Calculated properties

Compound, Space group, System, Theory, Thermopower at 300 K for a doping level of 1e+18 cm⁻³ [uV/K], Thermopower at 300 K for a doping level of 1e+19 cm⁻³ [uV/K], Thermopower at 300 K for a doping level of 1e+20 cm⁻³ [uV/K], Thermopower at 300 K for a doping level of 1e+21 cm⁻³ [uV/K]
AsSeI, P21/c, electrons, HSE06+SOC, -499, -304, -134, -44